Simulation summary

Q: What does PBEsol on HSE06 geometries give for the (Y_{Al} + V_{Al}) complex in alpha-aluminium oxide (R-3c, no. 167) (charge 0, spin 1/2, about C1 symmetry, nucleus: Al with 6 O at 1.83 to 1.98 Å, 1.98 Å from the atom with the most spin) (remark: a lower, rearranged state exists; the isotropic part lacks core polarization)?
A: The ²⁷Al Fermi contact coupling A_iso is -12.4 MHz and the b(²⁷Al) = (A_∥ − A_iso)/2 is 0.48 MHz.

Q: What does HSE06 hybrid DFT give for the (Ge_{Al} + H_{i}) complex in wurtzite aluminium nitride (charge -1, spin 1/2, about Cs symmetry, nucleus: Al with 4 N at 1.85 to 1.90 Å, 3.18 Å from the atom with the most spin) (remark: this charge is never the stable one; the isotropic part lacks core polarization)?
A: The ²⁷Al Fermi contact coupling A_iso is -5.92 MHz and the b(²⁷Al) = (A_∥ − A_iso)/2 is -0.30 MHz.

Q: What does DD-PBE0 on HSE06 geometries give for the (Al_{Mg} + V_{Mg}) complex in magnesium monoxide (MgO) (Fm-3m, no. 225) (charge 0, spin 1/2, about Cs symmetry, nucleus: Al with 6 O at 1.91 to 2.06 Å, part of the defect, 3.58 Å from the atom with the most spin) (remark: HSE06, which gave the structure, may spread the hole too far; its structure isn't quite that of the measured centre; the isotropic part lacks core polarization)?
A: The ²⁷Al Fermi contact coupling A_iso is -0.70 MHz and the b(²⁷Al) = (A_∥ − A_iso)/2 is 0.40 MHz.

Task: estimate the PBEsol on HSE06 geometries result for the (Al_{Zr} + W_{Hf}) complex in hafnium zirconate (HfZrO4) (Pc, no. 7) (polar orthorhombic phase, Hf and Zr in alternate (001) planes, charge -2, spin 3/2, about C1 symmetry, nucleus: Al with 6 O at 1.87 to 2.08 Å, part of the defect, 3.62 Å from the atom with the most spin) (remark: the isotropic part lacks core polarization).
Answer: ²⁷Al Fermi contact coupling A_iso 15.2 MHz and b(²⁷Al) = (A_∥ − A_iso)/2 0.83 MHz

Task: estimate the r²SCAN on HSE06 geometries result for the (Al_{Hf} + Al_{Hf}) complex in monoclinic hafnium dioxide (charge -1, spin 1/2, about C1 symmetry, nucleus: Al with 4 O at 1.84 to 1.88 Å, part of the defect, 2.62 Å from the atom with the most spin) (remark: this charge is never the stable one; the isotropic part lacks core polarization).
Answer: ²⁷Al Fermi contact coupling A_iso -13.1 MHz and b(²⁷Al) = (A_∥ − A_iso)/2 0.36 MHz

Task: estimate the PBEsol on HSE06 geometries result for the (Al_{Si} + Si_{Hf}) complex in hafnon (hafnium(IV) silicate) (charge 0, spin 1/2, about C1 symmetry, nucleus: Al with 4 O at 1.73 to 1.87 Å, part of the defect, 1.87 Å from the atom with the most spin) (remark: a lower, rearranged state exists; the isotropic part lacks core polarization).
Answer: ²⁷Al Fermi contact coupling A_iso -10.0 MHz and b(²⁷Al) = (A_∥ − A_iso)/2 0.80 MHz

Task: estimate the r²SCAN on HSE06 geometries result for the (Al_{Si} + Te_{Si}) complex in diamond cubic elemental silicon (Fd-3m, no. 227) (charge 0, spin 1/2, about C3v symmetry, nucleus: Al with 3 Si at 2.40 Å and 1 Te at 2.69 Å, part of the defect, 4.27 Å from the atom with the most spin) (remark: the cell is far too small for this state; the isotropic part lacks core polarization).
Answer: ²⁷Al Fermi contact coupling A_iso 8.63 MHz and b(²⁷Al) = (A_∥ − A_iso)/2 1.24 MHz